DFT results

1. In-Ga-Zn oxide (amorphous, 5:1:6 metal atomic ratio), Zn atom (bonded to 4 O; 3.97 Å from the defect) at interstitial H (charge +1; as a hydroxyl; nearest metals Zn at 2.3 Å, In at 2.4 Å, In at 2.5 Å, Zn at 2.6 Å and In at 3.0 Å): HSE06 on r²SCAN geometries (remark: such values missed their lab check; a learned potential made the glass) C_Q(⁶⁷Zn) 30.0 MHz
2. amorphous InGaZnO4 (cooled at 270 K/ps), Zn atom (bonded to 4 O; to 5 O without the defect; 3.00 Å from the defect) at interstitial H (charge -1; as H on metal; nearest metals Zn at 1.6 Å, In at 1.8 Å, Zn at 3.0 Å, Ga at 3.2 Å and In at 3.3 Å): r²SCAN (remark: such values missed their lab check; a learned potential made the glass; usually not the lowest form at this charge; includes a lasting rearrangement of the glass) C_Q(⁶⁷Zn) 35.3 MHz, quadrupolar asymmetry 0.40
3. amorphous In-Ga-Zn oxide (In:Ga:Zn = 4:1:1), Zn atom (bonded to 4 O at 1.89 to 2.06 Å), defect-free, quenched sample 3: r²SCAN (remark: such values missed their lab check; a learned potential made the glass) C_Q(⁶⁷Zn) -22.3 MHz, quadrupolar asymmetry 0.77
4. amorphous ternary oxide containing indium and zinc in a mole ratio of 1 to 3, Zn atom (bonded to 4 O at 1.95 to 2.03 Å), quenched sample no. 4, free of defects: LAK on r²SCAN geometries (remark: such values missed their lab check; a learned potential made the glass) C_Q(⁶⁷Zn) 24.6 MHz
5. amorphous ternary oxide containing indium and zinc in a mole ratio of 1 to 1, Zn atom (bonded to 4 O; 3.51 Å from the defect) at interstitial H (charge -1; as H on metal; nearest metals Zn at 1.7 Å, In at 1.8 Å, In at 3.1 Å, Zn at 3.1 Å and In at 3.3 Å): LAK on r²SCAN geometries (remark: such values missed their lab check; a learned potential made the glass; usually not the lowest form at this charge; includes a lasting rearrangement of the glass) C_Q(⁶⁷Zn) -22.3 MHz
6. In-Ga-Zn oxide (amorphous, 5:1:3 metal atomic ratio), Zn atom (bonded to 4 O; 3.51 Å from the defect) at an O vacancy holding one H (charge -1; as H on metal; the missing O was bonded to 2 In, 1 Ga and 1 Zn; nearest metals In at 1.8 Å, In at 1.9 Å, In at 2.7 Å, In at 3.3 Å and Ga at 3.6 Å): r²SCAN (remark: such values missed their lab check; a learned potential made the glass; it may ionize in a larger cell; metals trap two of the electrons, and in HSE06 such forms are almost never as stable as charge +1) C_Q(⁶⁷Zn) 11.7 MHz, quadrupolar asymmetry 0.88
7. In-Ga-Zn oxide (amorphous, 2:2:1 metal atomic ratio), Zn atom (bonded to 4 O at 1.89 to 2.02 Å), quenched sample no. 3, free of defects: r²SCAN (remark: such values missed their lab check; a learned potential made the glass) C_Q(⁶⁷Zn) -25.3 MHz, quadrupolar asymmetry 0.36
8. amorphous ternary oxide containing indium and zinc in a mole ratio of 1 to 2, Zn atom (bonded to 4 O; 3.70 Å from the defect) at an O vacancy (charge 0; the missing O was bonded to 3 In and 1 Zn; nearest metals In at 1.2 Å, Zn at 2.1 Å, In at 2.3 Å, In at 3.1 Å and In at 3.2 Å): HSE06 on r²SCAN geometries (remark: such values missed their lab check; a learned potential made the glass; the structure isn't a minimum in HSE06) C_Q(⁶⁷Zn) 29.5 MHz
9. In-Ga-Zn oxide (amorphous, 1:1:4 metal atomic ratio), Zn atom (bonded to 4 O; 3.63 Å from the defect) at an O vacancy (charge +2; the missing O was bonded to 1 In and 3 Zn; nearest metals Zn at 1.9 Å, Zn at 2.1 Å, In at 2.2 Å, Zn at 2.5 Å and Zn at 3.6 Å): r²SCAN (remark: such values missed their lab check; a learned potential made the glass) C_Q(⁶⁷Zn) -18.5 MHz, quadrupolar asymmetry 0.78
10. In-Ga-Zn oxide (amorphous, 3:1:2 metal atomic ratio), Zn atom (neighbours O at 1.94, 2.04, 2.16 and 2.21 Å; H at 1.66 Å; nearest metal Zn at 2.90 Å; 1.66 Å from the defect) at interstitial H (charge -1; as H on metal; nearest metals Zn at 1.7 Å, In at 2.0 Å, Ga at 2.9 Å, Zn at 2.9 Å and Zn at 3.2 Å): LAK on r²SCAN geometries (remark: such values missed their lab check; a learned potential made the glass; usually not the lowest form at this charge) C_Q(⁶⁷Zn) -24.6 MHz, quadrupolar asymmetry 0.32
11. In-Ga-Zn oxide (amorphous, 1:1:2 metal atomic ratio), Zn atom (bonded to 4 O; 2.96 Å from the defect) at an O vacancy holding one H (charge -1; as H on metal; the missing O was bonded to 2 In and 2 Zn; nearest metals In at 1.7 Å, Zn at 1.9 Å, Zn at 2.0 Å, Zn at 2.6 Å and Zn at 3.3 Å): HSE06 on r²SCAN geometries (remark: such values missed their lab check; a learned potential made the glass; it may ionize in a larger cell; metals trap two of the electrons, and in HSE06 such forms are almost never as stable as charge +1; includes a lasting rearrangement of the glass) C_Q(⁶⁷Zn) 20.1 MHz
12. amorphous In-Ga-Zn oxide (In:Ga:Zn = 1:3:6), Zn atom (bonded to 4 O and 1 H; to 4 O without the defect; 2.06 Å from the defect) at interstitial H (charge -1; as H on metal; nearest metals Ga at 1.6 Å, Zn at 2.0 Å, Zn at 2.1 Å, Zn at 3.2 Å and Zn at 3.3 Å): LAK on r²SCAN geometries (remark: such values missed their lab check; a learned potential made the glass; usually not the lowest form at this charge) C_Q(⁶⁷Zn) -11.7 MHz